Computed values

When a surface Al atom (bonded to F and 3 N; 1.7 Å below the adsorbate-free surface's top heavy atom; one of 3 alike) beside intact adsorbed aniline on AlN(0001), with three F for every four top Al atoms (coverage 1.00 per nm²) is calculated with HSE06 ΔSCF on r2SCAN+rVV10 geometries (remark: its lab check passed, but had no case like this; the slab has an unscreened polarization field; the slab's own field lowers the top's lines by roughly 0.55 eV against the substrate's; its calibration, in a metal, may not carry over; a bond of the surface opens), the Al 2p3/2 binding energy (referenced to the vacuum level of the adsorbate-free surface, calibrated to one measured line) is 79.73 eV.

When a surface Al atom (bonded to 5 O, and to O of the adsorbate; 1.7 Å below the adsorbate-free surface's top heavy atom) beside intact adsorbed MeOH on hydroxylated α-Al2O3(1-102), with 4.1 terminal OH and 4.1 bridging OH per nm² (coverage 0.82 per nm²) is calculated with HSE06 ΔSCF on r2SCAN+rVV10 geometries (remark: its calibration, in a metal, may not carry over), the Al 2p3/2 binding energy (referenced to the vacuum level of the adsorbate-free surface, calibrated to one measured line) is 79.15 eV.